As measured, CuGaSe2 (I-42d) has a bulk modulus of 71 GPa (chalcopyrite).
Task: estimate the PBEsol result for chalcopyrite CuGaSe₂.
Answer: bulk modulus 71 GPa

In the lab, BaO (Fm-3m) shows a bulk modulus of 74.06 GPa (298 K, isothermal).
Q: What does AFQMC give for BaO (space group F4̄3m, #216)?
A: The bulk modulus is 54 GPa.